DFT results

Crystal	Symmetry	Functional	Zero-point renormalisation (ZPR) of the bandgap using r2SCAN phonons [meV]	Band gap renormalization at 300 K relative to the static lattice (r2SCAN phonons) [meV]	Band gap temperature coefficient near 300 K (r2SCAN phonons) [meV/K]
HgBeTe2	I-42d	r2SCAN's harmonic phonons, and in part a learned potential's expansion of a structure that it relaxed and DFT didn't	-87	-218	-0.576